First-principles data

Compound; Space group; Functional; Result
La3Ga; Pm-3m; GGA-PBEsol; "logarithmic average phonon frequency ω_log 6.7 meV; London magnetic penetration depth of the defect-free crystal 75 nm; superconducting coherence length in the clean limit 12 nm; Fermi-surface variation of the superconducting energy gap Δ 19 %; λ_ep⟨(ħω)²⟩ 115 meV²"
LuTe3; Cmcm; GGA-PBEsol; "logarithmic average phonon frequency ω_log 11.9 meV; λ_ep⟨(ħω)²⟩ 61 meV²"